Simulation summary

Within HSE06 at r2SCAN's lattice, C on Si's site next to interstitial O in diamond cubic Si [Fd-3m] (charge 0, Cs symmetry, local vibrational mode: the 3rd highest of 5) is found to have a harmonic frequency calculated in the 64-atom host supercell with one k-point of 628 cm⁻¹.

A loss peak (mostly the O-H stretch of OH bonded to Si) in the infrared difference spectrum (after less before, reacting groups only, field normal to the surface, 20 cm-1 line width) of the step O-H* + Hf(NEtMe)4 → O-Hf(NEtMe)3* + HNEtMe on a-SiO2 (4.1 OH/nm²) (lateral cell size 1.5 nm²) was studied in r2SCAN+rVV10 (remark: such values missed their lab check in r2SCAN+rVV10; one small patch, and a learned potential made the glass; the product may have lower forms), where its band position (harmonic approximation) equals 3861 cm⁻¹.